We ran harmonic transition-state theory on RPBE//rev-vdW-DF2 on the reaction Hf(cyclo[CCHCHCHCH])* → Hf* + cyclo[CCHCHCHCH]* on Si-terminated HfSi(210) (axes b < c < a) and found that its log10(k1/s⁻¹), forward step, T = 200 °C is -13.6, its log10(k1/s⁻¹), forward step, T = 300 °C is -8.8, its log10(k1/s⁻¹), forward step, T = 400 °C is -5.5 and its log10 kb (s⁻¹ per site, unit coverages) at 300 °C is 2.6.
We ran r²SCAN on the point defect N_i in monoclinic HfO2 (space group P21/c) (charge +3, C1 symmetry, local vibrational mode: the 3rd highest of 3) (remark: its lab check passed, but had no case like this) and found that its harmonic frequency ω is 882 cm^-1 and its harmonic frequency ω with nitrogen-15 substituted for the defect's nitrogen-14 atom is 879 cm^-1.
We ran transition-state theory on r2SCAN+rVV10 with rev-vdW-DF2's prefactor on a single Cu adatom on bare TiN(111), ending in Ti (remark: this method missed its lab check on barriers; the program warned about an electronic state; the slab's magnetism may be an artefact; only a scale, as the barrier is under 3 kT) and found that its surface-diffusion hop rate per path, lowest-barrier direction, 250 °C is 1.5e+11 s⁻¹ and its surface-diffusion hop rate per path, lowest-barrier direction, 400 °C is 2.5e+11 s⁻¹.
When wurtzite GaN containing 16.7 at.% lanthanum relative to total cations ((0001) film at +1% biaxial strain, one quasi-random Ga40La8N48 cell, uniform polarization reversal through the layered hexagonal structure) is calculated with r2SCAN+rVV10, the average displacement of the anions with respect to the cations is 1.238 angstrom and the mean effective charge of an anion over its switching displacement is -3.01 e.
When the H3O⁺-assisted cleavage of the Si-Si bond in the silicon model cluster Si(SiH3)(OH)2-SiH3 by HF in water (3 further explicit waters, etchant at 1 mol/L, its parts already together, associative path) is calculated with ωB97M-V/SMD//B3LYP-D4 (remark: this method missed its lab check), the gas-phase electronic energy component of the Gibbs free energy of activation at 25 °C is 119.2 kJ mol⁻¹, the continuum solvation contribution to ΔG‡ at 25 °C is -103.8 kJ mol⁻¹, the contribution of the zero-point energy change to the free energy of activation at 25 °C is 17.3 kJ mol⁻¹, the finite-temperature enthalpy correction to the Gibbs free energy barrier (without ZPVE) at 25 °C is -1.3 kJ mol⁻¹ and the entropy term (-TΔS) of the free energy barrier at 25 °C is 56.2 kJ mol⁻¹.
When the reaction N-HfCl(NH2)2* + NH3 → N-Hf(NH2)3* + HCl (co-reactant's ligand exchange; following N-H* + HfCl4 → N-HfCl3* + HCl and then N-HfCl3* + NH3 → N-HfCl2(NH2)* + HCl and then N-HfCl2(NH2)* + NH3 → N-HfCl(NH2)2* + HCl; the grafted Hf is bonded to one N and three NH2 of the surface) on β-Si3N4(0001) surface with 6.0 NH2/nm² and 6.0 NH/nm² (1.50 nm² cell) is calculated with ωB97M-V//r2SCAN+rVV10 (remark: not checked against measurements), the E_ads of the unreacted molecule (negative = bound) is -0.47 eV, the energy of reaction between isolated reactants and isolated products is 1.61 eV, the reaction energy from separated reactants to adsorbed products, before desorption is -0.15 eV and the E_des (product) is 1.76 eV.
When one CH4 molecule in a-Si:H with 10 at.% H (H12Si108 model) (at one cell's bottleneck, in a ring of 11 Si atoms, centred 2.05 Å from the nearest atom of the undisturbed glass, closest contact H to Si 1.78 Å, at the transition state) is calculated with r2SCAN+rVV10 (remark: a learned potential made the glass; bonds of the glass change; a lower path may be missing), the ω_harm of the guest (7th highest mode, fixed host) is 1330 cm^-1, the ω_harm of the guest (8th highest mode, fixed host) is 1210 cm^-1, the ω_harm of the guest (9th highest mode, fixed host) is 1170 cm^-1, the ω_harm of the guest (10th highest mode, fixed host) is 700 cm^-1, the ω_harm of the guest (11th highest mode, fixed host) is 570 cm^-1 and the ω_harm of the guest (12th highest mode, fixed host) is 430 cm^-1.
We ran LDA on r2SCAN+rVV10 geometries on a shorted capacitor of polar (Pca21) Hf0.5Zr0.5O2 (001) on Ti-ended TiN(111) and under W(110) (8 cation planes thick, ordered alloy, rock-salt TiN and bcc W strained to fit the film, abrupt single-domain model, polarization counted from cubic fluorite, polarized toward the top interface) (remark: the same calculation in HSE06 missed its lab check) and found that its electron Schottky barrier height with polarization pointing away from the interface is 0.90 eV, its conduction-band offset from the electrode Fermi level (P toward the interface) is 1.54 eV, its EF − EV at the interface that the polarisation points away from is 3.11 eV and its depth of the valence-band maximum below the electrode Fermi level (P toward the interface) is 2.47 eV.
We ran HSE06-D3(BJ)//r2SCAN+rVV10 with a CCSD(T) cluster correction on the etch step (*O)2Si(CH3)2 + HF(g) + H2O(g) → (*O)SiF(CH3)2 + *OH + H2O(g) (HF breaking the Si-O back bond, with H2O as the proton's relay) on a-SiO2 surface at a coverage of 4.1 Si-CH3 nm⁻² (at the Si that starts bonded to O at 1.64, O at 1.65, C at 1.84 and C at 1.85 Å, whose 1.65 Å bond breaks, 1.45 nm² cell) (remark: not checked against measurements; may include the release of crowding strain; one patch of a glass that a learned potential made; one site of one small amorphous model) and found that its E(separated products) − E(separated reactants) is -0.60 eV and its reaction energy from separated reactants to adsorbed products is -0.76 eV.
We ran PBE0-D3(BJ)//ωB97X-D3(BJ) on the gas-phase dissociative electron attachment e⁻ + WCp(CO)2(NO) → WCp(CO)(NO)⁻ + CO (remark: not checked against measurements) and found that its 0 K thermochemical threshold energy is 1.21 eV.
We ran r2SCAN+rVV10 on one CO molecule in a-C:H with a hydrogen content of 36 at.% (simulation cell C96H54) (at one cell's bottleneck, centred 1.75 Å from the nearest atom of the undisturbed glass, closest contact O to H 1.78 Å) (remark: not checked against measurements; the glass is a bond-switching model; for the intact gas, which may also react with the glass) and found that its permeation activation energy EP (maximum along the most favorable pathway through the glass, measured from the free gas) is 1.89 eV, its ETS − E_min for diffusion (TS: highest point of the easiest path through the glass, min: lowest-energy site) is 2.22 eV and its ΔE_ZPE for the barrier to permeation is 0.07 eV.
We ran PBEsol (partly with r2SCAN force constants) + T-matrix and Boltzmann transport on the point defect Pt_i in Si (neutral, 1e20 defects/cm³) (remark: the same calculation in r2SCAN missed its lab check; from a small supercell, whose images affect the defect strongly; rough, as an atom is too loosely held to be harmonic; rough, as it relaxed to another structure than r2SCAN's; that move may be an artifact of one k-point; rough, as its distortion may be an artifact of one k-point) and found that its lattice thermal conductivity reduction at 300 K is 73 % and its increase in thermal resistivity at 300 K is 20 m K/kW.